First-principles data

Crystal & Symmetry & System & Functional & Result \\
\hline
Pd5Pt4 & C2/m & - & r2SCAN & ρ 16.05 g/cm³; mean NN distance 2.758 angstrom; a 8.724 angstrom; unit cell dimension b 3.920 angstrom; lattice constant c 8.345 angstrom; lattice angle β of the conventional cell 107.8 deg \\
CoCs5O2S & #123 & - & PBEsol & ρ 4.276 g/cm³; mean NN distance 2.609 angstrom; a 5.761 angstrom; lattice constant c 9.214 angstrom; S-site bond length averaged over the 12 nearest neighbours 3.869 angstrom \\
Pt2SiSn & #11 & - & PBEsol & ρ 12.56 g/cm³; mean NN distance 2.525 angstrom; a 5.386 angstrom; unit cell dimension b 3.870 angstrom; lattice constant c 6.812 angstrom; lattice angle β of the conventional cell 90.06 deg \\
Ag9Al5Cd & R3 & - & r2SCAN & ρ 7.321 g/cm³; mean NN distance 2.639 angstrom; a 7.679 angstrom; lattice constant c 16.23 angstrom; Cd-site bond length averaged over the 11 nearest neighbours 2.892 angstrom \\
V3Co2 & P4/mmm & - & PBEsol & ρ 7.603 g/cm³; mean NN distance 2.481 angstrom; a 2.881 angstrom; lattice constant c 14.24 angstrom; Co-site bond length averaged over the 8 nearest neighbours 2.484 angstrom \\
NbO7Sb3 & #20 & - & PBEsol & ρ 6.162 g/cm³; mean NN distance 2.064 angstrom; a 7.657 angstrom; unit cell dimension b 10.72 angstrom; lattice constant c 7.487 angstrom; Sb-site bond distance averaged over the first neighbor shell 2.397 angstrom \\
BiK6Na6P3 & #8 & - & r2SCAN & ρ 2.286 g/cm³; mean NN distance 3.127 angstrom; a 22.26 angstrom; unit cell dimension b 5.284 angstrom; lattice constant c 9.123 angstrom; lattice angle β of the conventional cell 114.1 deg \\
hafnium monoxide (HfO) & #189 & - & r2SCAN & ρ 12.98 g/cm³; mean NN distance 2.161 angstrom; a 5.209 angstrom; lattice constant c 3.176 angstrom; Hf-site bond distance averaged over the first neighbor shell 2.216 angstrom \\
Rb3SeTaTe3 & #36 & Cm ordering, 40% unlike pairs & HSE06 & ρ 4.356 g/cm³; mean NN distance 2.899 angstrom; a 13.55 angstrom; unit cell dimension b 11.24 angstrom; lattice constant c 9.001 angstrom \\
S5Sn3TaTe3 & #156 & - & r2SCAN+D3(BJ) & ρ 6.070 g/cm³; mean NN distance 2.737 angstrom; a 3.487 angstrom; lattice constant c 28.06 angstrom; Sn-site bond length averaged over the 6 nearest neighbours 2.949 angstrom \\
PtSnY & #216 & - & PBEsol & ρ 9.448 g/cm³; mean NN distance 2.843 angstrom; a 6.566 angstrom; Y-site bond length averaged over the 4 nearest neighbours 2.843 angstrom \\
Cu4RuTa & #216 & - & r2SCAN & ρ 11.83 g/cm³; mean NN distance 2.502 angstrom; a 6.701 angstrom; Cu-site bond length averaged over the 6 nearest neighbours 2.369 angstrom \\